β-trisilicon tetranitride in P6_3/m, C interstitial defect (C_i), ground-state configuration in each charge state by HSE (remark: the supercell may bias an open shell's anisotropy; not checked against measurements) → P_min (q = 0), lowest principal value of the elastic dipole tensor Pij (P > 0 for expansion) 3.6 eV, P2 (q = 0), elastic dipole tensor eigenvalue with P1 ≤ P2 ≤ P3 (positive for expansion) 8.4 eV, elastic dipole tensor, max. principal value (q = 0, > 0 for expansion) 12.3 eV
polar orthorhombic ZrO2 (space group 29) with cation-site Gd at 6.25% and compensating O vacancies on 1.56% of the O sublattice, Zr30Gd2O63 SQS (one configuration), (111) film strained biaxially by -2%, collective polarization reversal, anions crossing the cation planes, Pbcm-mediated by r²SCAN+rVV10 (remark: not checked against measurements; the polar phase is strongly distorted) → transition-state energy for polarization switching, relative to the initial polar state 140.7 meV per formula unit, ΔE between final and initial polarization states, E_final − E_initial, with dopants kept on their original sites 33.9 meV per formula unit, spontaneous polarization Ps (half the switched charge along c) 74.8 μC/cm², out-of-plane spontaneous polarisation 44.5 μC/cm²
hydrogen-passivated (2×1) reconstruction of the silicon (001) surface, outside the reaction site, reaction SiH3CH3(g) → SiH3* + CH3* (dissociative adsorption) at the two atoms of one dimer (bare Si and bare Si), 2.36 nm² simulation cell by transition-state theory on rev-vdW-DF2//r²SCAN+rVV10 (remark: r2SCAN+rVV10 missed its lab check on barriers) → log10 k_ads→TS (k in s⁻¹) at 800 °C 6.8, log10 k_ads→TS (k in s⁻¹) at 1000 °C 7.7
p(2×2) asymmetric-dimer reconstruction of clean Ge(100), surface Ge atom (bonded to 3 Ge, and to O of the adsorbate; 0.6 Å below the adsorbate-free surface's top heavy atom) beside intact adsorbed HCOOH, adsorption density 0.78 nm⁻² by HSE06 ΔSCF on r²SCAN+rVV10 geometries (remark: a 3p hole stands in for the 3d one) → Ge 3d5/2 core ionization energy (relative to the vacuum level of the surface with no adsorbate, calibrated using one experimental peak) 34.37 eV, Ge 3d5/2 BE shift from the substrate signal 0.55 eV
Mo(110) with adsorbed NH3 by RPBE//rev-vdW-DF2 (remark: the same calculation in rev-vdW-DF2 missed its lab check) → adsorption energy ΔE_ads (exothermic negative) -0.67 eV
α-cristobalite SiO2(101) with 4.9 single silanols per nm², C atom (in C8H19MoN2; bonded to 3 H and C; one of 6 alike) of the adsorbed product of the step O-Mo(NtBu)2(NMe2)* → O-MoH(NtBu)2* + MeN=CH2 (earlier: Mo(NtBu)2(NMe2)2 binds at O-H and loses NMe2 as HNMe2), coverage 0.61 per nm² by PBEsol ΔSCF on r²SCAN+rVV10 geometries (remark: not checked against measurements; the product may have lower forms) → core-level C 1s binding-energy shift (relative to C bonded to 3 H and C in gaseous Mo(NtBu)2(NMe2)2) 0.10 eV
gas-phase dissociative ionization e⁻ + WF5(NHtBu) → WF5⁺ + NHtBu + 2 e⁻ by B2GP-PLYP-D3(BJ)//ωB97X-D3(BJ) (remark: not checked against measurements) → thermochemical threshold at 0 K 12.48 eV
tetragonal (P42/nmc) Hf0.5Zr0.5O2:Al with Al at a cation-site fraction of 6.25% and compensating V_O at an O-site fraction of 1.56%, lattice-matched to the polar phase's (111) plane under -3% biaxial strain, own minimum-energy orientation, cation disorder from a single Hf15Zr15Al2O63 SQS by r²SCAN+rVV10 (remark: the tetragonal cell is distorted, and is tetragonal only on average) → ECN of Al 4.2, mean bond length at Al sites 1.846 angstrom, ECN of Hf 6.2, mean bond length at Hf sites 2.115 angstrom, ECN of Zr 6.4, mean bond length at Zr sites 2.133 angstrom
aluminium (Al) in Fm-3m, O interstitial defect (O_i), O2 partial pressure of 1 bar, provided no compound precipitates by PBEsol on rescaled r²SCAN geometries (remark: the same calculation in r2SCAN missed its lab check on heats of solution; beyond the dilute limit, so only a formal value) → log₁₀ ceq (dissolved O atoms per host atom, T = 100 °C) 42.1, log₁₀ ceq (dissolved O atoms per host atom, T = 400 °C) 21.4, log₁₀ ceq (dissolved O atoms per host atom, T = 800 °C) 11.8
pristine W(110), reaction Ru(tmm)(CO)3 → Ru(tmm)(CO)2* + CO* (Ru(tmm)(CO)3 = tricarbonyl(trimethylenemethane)ruthenium) at a full inhibitor layer of butylphosphonic acid (bound by BuPO3H2 → PC4H10O3* + ½ H2; 5.4 per nm²), 1.48 nm² periodic slab model by rev-vdW-DF2//r²SCAN+rVV10 (remark: not checked against measurements; from a constrained structure, not a true saddle; the inhibitors move aside, over an unknown barrier) → apparent barrier (transition state vs. separated reactants) 8.34 eV, reaction barrier from the adsorbed state 8.70 eV, ΔETS, inhibited minus uninhibited surface, each at its best site 13.26 eV
the gas-phase reaction TiCl3(O2CH) → TiCl3 + O2CH by a collision-limit estimate on PBE0-D3(BJ) (remark: not checked against measurements) → upper-bound log10 k(p→∞) at 200 °C, with k in s⁻¹ -20.7, upper-bound log10 k(p→∞) at 300 °C, with k in s⁻¹ -13.7, upper-bound log10 k(p→∞) at 400 °C, with k in s⁻¹ -8.9
Ca/Zr co-substituted wurtzite AlN with cation-site fractions of 8.33% Ca and 8.33% Zr, (0001) film, 0% biaxial strain, one Al40Ca4Zr4N48 SQS, single-domain by r²SCAN+rVV10 (remark: not checked against measurements) → stiffness coefficient C11 327 GPa, stiffness coefficient C12 139 GPa, stiffness coefficient C13 117 GPa, stiffness coefficient C33 288 GPa, stiffness coefficient C44 99 GPa